Q: What does DFT (PBE) give for NaSc2CuO4 in C2/m (remark: doubtful)?
A: The harmonic mean of the directional hole effective masses is 1.769 m_e.

Q: What does PBE+D3(BJ) give for As4P3Cl3 in Pc (biaxially strained by +2.25% in the (001) plane) (remark: doubtful)?
A: The harmonic mean of the directional hole effective masses is 1.709 m_e.

Task: estimate the SCAN result for BiAlO3 in I4/mcm (with the lattice vectors of InAlO3).
Answer: harmonic mean of the directional hole effective masses 1.044 m_e

Q: What does DFT (PBEsol) give for BaPbHfZrO6 in Pmmm (+2% uniaxial strain along [010]) (remark: doubtful)?
A: The harmonic mean of the directional hole effective masses is 1.524 m_e.

Q: What does DFT (PBE) give for SiO2 in Pna2_1 (uniaxial strain ε = +3% along [001])?
A: The harmonic mean of the directional hole effective masses is 2.232 m_e, the strain-induced change in total energy is 2.476 meV per atom and the longitudinal stress in uniaxial tension (+) or compression (−) is 1.986 GPa.

Q: What does DFT (PBEsol) give for Ga3ScO6 in R3 (remark: doubtful)?
A: The harmonic mean of the directional hole effective masses is 1.820 m_e.

Task: estimate the r2SCAN meta-GGA result for PbWO5 in Pm (with the lattice vectors of HfWO5) (remark: doubtful).
Answer: harmonic mean of the directional hole effective masses 2.166 m_e

Task: estimate the BLYP+D3 result for NaMg4LaAs4 in P2/m.
Answer: harmonic mean of the directional hole effective masses 0.297 m_e

Task: estimate the DFT-LDA result for MgGeO2 in P4mm (remark: doubtful).
Answer: harmonic mean of the directional hole effective masses 1.692 m_e

Q: What does DFT (PBEsol) give for Y4Sc3InN8 in P2/m (uniaxial strain ε = -2% along [001]) (remark: doubtful: the gap is so narrow that the bands may be inverted)?
A: The harmonic mean of the directional hole effective masses is 0.389 m_e.

Q: What does DFT-LDA give for InAl2B3N6 in Amm2 (remark: doubtful)?
A: The harmonic mean of the directional hole effective masses is 1.057 m_e.

Task: estimate the r2SCAN meta-GGA result for half-Heusler HfNiSi (biaxially strained by -1.5% in the (001) plane).
Answer: harmonic mean of the directional hole effective masses 0.617 m_e